Computed values

Calculations on a 2D sheet of WSeTe with r2SCAN+rVV10 (remark: doubtful) yield an electron affinity of 3.9 eV.
Calculations on a 2D sheet of InGaS2 (180°-twisted bilayer with S in the hollow position) with r2SCAN+D3(BJ) yield a binding energy of the two layers of 0.251 J/m².
With PET-OMat-S (machine-learned potential), we obtain for Y2MnNiO6 in P-6m2, No. 187 (1/1 superlattice) a bulk modulus of 145 GPa.
With SevenNet-l3i5+D3(BJ) (machine-learned potential), we obtain for Pb2HfZrO6 in P4mm, No. 99 (2/2 superlattice) an energy of formation of -2.6 eV per atom.
Calculations on a 2D sheet of WTe2 (double layer, interlayer rotation 180°, Te at the W top site) with HSE06 yield a computed band gap of 1.5 eV.
Calculations on HfTiNb2N4 in P2/m, No. 10 with RPBE yield a density of states within about 0.4 eV of the Fermi level of 0.413 states/eV per atom.
With PET-MAD-S 1.6 (machine-learned potential), we obtain for PdPtGeSi in Pm, No. 6 (1/1 superlattice) a bulk modulus of 144 GPa.
With MACE-MPA-0 (machine-learned potential), we obtain for Cu3RhN in Pm-3m, No. 221 an energy of formation of 0.3 eV per atom.
Calculations on Ga2SbAs in Pmm2, No. 25 (3/3 superlattice) with PBE yield a volume of 27 Å³ per atom.
Calculations on Li2Al3Ag3 in Pmmm, No. 47 (1/1 superlattice) with r2SCAN yield an energy of formation of -0.2 eV per atom.
With optB86b-vdW+U, we obtain for K2Cu2MnCdS4 in P-4m2, No. 115 (2/2 superlattice) a largest spin moment on one atom of 4.472 μB.
Calculations on AlGa2P3 in P3m1, No. 156 with MACE-MPA-0 (machine-learned potential) yield an energy of formation of -0.5 eV per atom.
With PBE+D3(BJ), we obtain for a 2D sheet of In2TeSe (double layer, interlayer rotation 180°, Se at the Te top site) a computed smallest direct gap of 0.859 eV.
Calculations on Nb2AlC MAX phase with PBE yield a volume of 15 Å³ per atom.
With r2SCAN+D3(BJ), we obtain for hcp Ag in P63/mmc a density of states within about 0.4 eV of the Fermi level of 0.261 states/eV per atom.
Calculations on a 2D sheet of Bi2Se2Te with HSE06@PBE yield an electron affinity of 4.5 eV.
Calculations on MnPtTeSe in Pma2 (2 + 2 superlattice) with PET-OMat-S (machine-learned potential) yield a volume of 21 Å³ per atom.
Calculations on AuAgIn2 in Pmma, No. 51 with PBE+D3(BJ) (remark: doubtful: it includes the strain energy of another functional's geometry) yield an energy of formation of -0.1 eV per atom.
With EAM (force field), we obtain for TaW3 in R-3m, No. 166 a volume of 16 Å³ per atom.
Calculations on TiSiO4 in Cmmm, No. 65 with GW (G0W0 from PBE) yield a computed band gap of 2.8 eV.
Calculations on VMoSSeTe2 in P3m1, No. 156 (2/2 superlattice) with HSE06 yield a largest spin moment on one atom of 1.167 μB.
Calculations on PdPtNi2Zn4 in Pmmm, No. 47 (1/1 superlattice) with MACE-MPA-0 (machine-learned potential) yield a bulk modulus of 141 GPa.
With SevenNet-0 (machine-learned potential), we obtain for InAlO3 in Cm, No. 8 an energy of formation of -2.2 eV per atom.
With PBE, we obtain for BaAsP in P6/mmm, No. 191 (2/2 superlattice) a density of states within about 0.4 eV of the Fermi level of 0.449 states/eV per atom.